HSE06-D3(BJ)//r²SCAN+rVV10 run on hydroxylated (0001) surface of α-quartz SiO2 with 9.7 geminal Si-OH groups per nm², etch step (*O)Si(OH)3 + H2O(g) + NH3(g) → *OH + NH3(g) + Si(OH)4(g) (H2O breaking the last Si-O back bond, with NH3 as the proton's relay; once the site has reacted with 1 H2O), 1.44 nm² cell (remark: not checked against measurements; other bonds change too) finished: reaction energy (from the separated reactants to the separated products) = 0.85 eV, reaction energy (from the separated reactants to the adsorbed products, before desorption) = -0.77 eV, desorption energy of both gaseous products = 1.62 eV
r2SCAN run on a-InGaZnO4 at a low density of 5.53 g/cm³, Ga atom (neighbours O at 1.83, 1.85, 1.89 and 1.90 Å; nearest metal Ga at 2.66 Å; 2.74 Å from the defect) at an O vacancy (charge +2; the missing O was bonded to 1 In, 2 Ga and 1 Zn; nearest metals In at 2.4 Å, Ga at 2.5 Å, Zn at 2.5 Å, Ga at 2.7 Å and Ga at 3.3 Å) (remark: such values missed their lab check; a learned potential made the glass) finished: quadrupole coupling C_Q of ⁷¹Ga = -22.5 MHz, field-gradient asymmetry η = 0.51